Simulation summary

r2SCAN predicts that Ca8Ru3N8 [No. 12] has a nearest-neighbour bond length d(Ru–N) of 1.81 Å and a nearest-neighbour bond length d(Ca–N) of 2.39 Å.

r2SCAN gives TiAg2 [No. 129] a minimum Ti–Ti interatomic distance of 2.79 Å and a minimum Ag–Ag interatomic distance of 2.87 Å.

r2SCAN predicts that ScFe6Ge4 [No. 166] has a minimum Fe–Fe interatomic distance of 2.48 Å, a nearest-neighbour bond length d(Fe–Ge) of 2.49 Å and a nearest-neighbour bond length d(Sc–Ge) of 2.61 Å.

r2SCAN predicts that Sc4GaAsSe2 [No. 10] has a nearest-neighbour bond length d(Sc–Ga) of 2.68 Å, a nearest-neighbour bond length d(Sc–As) of 2.70 Å and a nearest-neighbour bond length d(Sc–Se) of 2.76 Å.

r2SCAN predicts that Hf2Rh2Au [No. 127] has a nearest-neighbour bond length d(Hf–Rh) of 2.64 Å and a nearest-neighbour bond length d(Rh–Au) of 2.90 Å.

r2SCAN predicts that YMg14Al [No. 38] has a nearest-neighbour bond length d(Mg–Al) of 3.06 Å, a minimum Mg–Mg interatomic distance of 3.07 Å and a nearest-neighbour bond length d(Y–Al) of 3.15 Å.

r2SCAN predicts that Co2CrGa [Fm-3m] has a nearest-neighbour bond length d(Co–Cr) of 2.46 Å and a nearest-neighbour bond length d(Co–Ga) of 2.46 Å.

r2SCAN predicts that V2Pd9Bi [No. 123] has a minimum Pd–Pd interatomic distance of 2.73 Å, a nearest-neighbour bond length d(V–Pd) of 2.74 Å and a nearest-neighbour bond length d(Pd–Bi) of 2.80 Å.

r2SCAN gives RbRhIO6 [P312] a nearest-neighbour bond length d(I–O) of 1.91 Å, a nearest-neighbour bond length d(Rh–O) of 1.99 Å and a nearest-neighbour bond length d(Rb–O) of 2.88 Å.

r²SCAN+rVV10 gives CePI [C2/m] a minimum P–P interatomic distance of 2.13 Å, a nearest-neighbour bond length d(Ce–P) of 2.85 Å and a nearest-neighbour bond length d(Ce–I) of 3.27 Å.

r²SCAN+rVV10 predicts that KPaPuS4 [No. 74] has a nearest-neighbour bond length d(Pa–S) of 2.72 Å, a nearest-neighbour bond length d(Pu–S) of 2.81 Å and a nearest-neighbour bond length d(K–S) of 2.97 Å.

r2SCAN predicts that Co5NiAl6 [No. 65] has a nearest-neighbour bond length d(Co–Al) of 2.44 Å and a nearest-neighbour bond length d(Ni–Al) of 2.48 Å.

r²SCAN+rVV10 gives AgMnTe2 [No. 72] a nearest-neighbour bond length d(Mn–Te) of 2.68 Å and a nearest-neighbour bond length d(Ag–Te) of 2.84 Å.

r2SCAN gives Ag6ZnAl [No. 187] a minimum Ag–Ag interatomic distance of 2.82 Å, a nearest-neighbour bond length d(Ag–Al) of 2.85 Å and a nearest-neighbour bond length d(Ag–Zn) of 2.85 Å.

r²SCAN+rVV10 gives K2TiTe2S [No. 15] a nearest-neighbour bond length d(Ti–S) of 2.19 Å, a nearest-neighbour bond length d(Ti–Te) of 2.70 Å and a nearest-neighbour bond length d(K–S) of 3.11 Å.

r2SCAN gives TaCoP [P21/m] a nearest-neighbour bond length d(Co–P) of 2.23 Å and a nearest-neighbour bond length d(Ta–P) of 2.41 Å.